First-principles data

With DFT (r2SCAN), we obtain for Sr2RuGa6 in P-3m1 a worst-axis ρ0λ of 27.9 ×10⁻¹⁶ Ω m². With DFT (r2SCAN), we obtain for NbGe2 in Fddd, orthorhombic a worst-axis ρ0λ of 31.1 ×10⁻¹⁶ Ω m².